Calculated properties

Sn2GePb5 (Pm); HSE03; mean atomic volume: 37.9 Å3/atom
Ga3AlN3As (Pm), +2.4% biaxial strain in the (001) plane, other dimensions held; LAK; DOS within ~0.2 eV of EF: 0.024 states/eV per atom
monoclinic potassium aluminum gallium oxide K3AlGa2O6 (C2/m, no. 12); MACE-MPA-0 (machine-learned potential); mean atomic volume: 12.2 Å3/atom
orthorhombic PdAuCuZn intermetallic (Pmmm, no. 47); DFT (LDA); mean atomic volume: 13.5 Å3/atom
W2RuPt (Pmmm); MACE-MPA-0 (machine-learned potential) (remark: without LO-TO splitting); highest-frequency Γ mode without LO–TO splitting: 192 cm-1
monoclinic silver sodium indium iodide Ag2NaInI4 (P2/m, no. 10); DFT-r2SCAN; mean atomic volume: 33.2 Å3/atom
Sn3AsO4F3 (R3), on the lattice of Sn3PO4F3; DFT-r2SCAN (remark: doubtful: two programs disagree under PBEsol); average As-site bond length (4 nearest neighbors): 1.688 Å
trigonal Ga5AlP4As2 (P3m1, no. 156), +2% uniaxial strain along [11-20]; GFN1-xTB (tight binding) (remark: without LO-TO splitting); highest-frequency Γ mode without LO–TO splitting: 384 cm-1